{"formula": "SrCaMgPSb", "sg": "Cmc21", "xc": "PBEsol", "directionally averaged hole effective mass (harmonic mean) [m_e]": 0.442, "polycrystalline shear modulus in the Voigt-Reuss-Hill approximation [GPa]": 26.44, "Hill-averaged Young's modulus [GPa]": 65.70, "VRH Poisson's ratio": 0.242, "longitudinal wave speed cL in a polycrystal [km s⁻¹]": 4.617}
{"formula": "Cd2AgAlTe4", "sg": "I-42m", "xc": "r²SCAN", "directionally averaged hole effective mass (harmonic mean) [m_e]": 0.328, "polycrystalline shear modulus in the Voigt-Reuss-Hill approximation [GPa]": 15.64, "Hill-averaged Young's modulus [GPa]": 41.90, "c11 [GPa]": 57.12, "c12 [GPa]": 36.36}
{"formula": "Ge4S7O", "sg": "P1", "xc": "HSE06", "directionally averaged hole effective mass (harmonic mean) [m_e]": 0.817, "polycrystalline shear modulus in the Voigt-Reuss-Hill approximation [GPa]": 17.23, "Hill-averaged Young's modulus [GPa]": 40.49, "maximum zone-centre phonon frequency ω_max of the modelled cell [cm^-1]": 813.6, "energy relative to the composition-weighted average of GeO2 and GeS2 in their P41212 forms [meV per atom]": 28.15, "VRH Poisson's ratio": 0.175}
{"formula": "K2TiCl2I4", "sg": "C2/m", "xc": "PBEsol", "directionally averaged hole effective mass (harmonic mean) [m_e]": 0.847}
{"formula": "NaLaSeS", "sg": "C2/m", "xc": "r2SCAN+D3(BJ)-ATM", "directionally averaged hole effective mass (harmonic mean) [m_e]": 0.861}
{"formula": "BaSr5Si2O10", "sg": "Fmm2", "xc": "LDA", "remark": "doubtful", "directionally averaged hole effective mass (harmonic mean) [m_e]": 1.208}
{"formula": "CsTlPb2Cl6", "sg": "R3", "xc": "LDA", "remark": "doubtful: it relaxed to a cell whose proportions differ from the given one's by over 8%", "directionally averaged hole effective mass (harmonic mean) [m_e]": 0.713, "c11 [GPa]": 44.48, "c12 [GPa]": 34.27, "c13 [GPa]": 18.78, "c33 [GPa]": 13.09}
{"formula": "CdAgGaSe2S", "sg": "P1", "xc": "r2SCAN+SOC", "remark": "doubtful", "directionally averaged hole effective mass (harmonic mean) [m_e]": 0.928}
{"formula": "Zn4S3Te", "sg": "Cm", "xc": "PBEsol", "remark": "doubtful", "directionally averaged hole effective mass (harmonic mean) [m_e]": 0.325}
{"formula": "W4Se5Te3", "sg": "P3m1", "xc": "rVV10", "remark": "doubtful", "directionally averaged hole effective mass (harmonic mean) [m_e]": 1.124}
{"formula": "Cs4K2Rb2Se3S", "sg": "Fmm2", "xc": "HISS", "remark": "doubtful", "directionally averaged hole effective mass (harmonic mean) [m_e]": 2.221}
{"formula": "RaAuSF", "sg": "P4/nmm", "xc": "r²SCAN", "directionally averaged hole effective mass (harmonic mean) [m_e]": 0.693}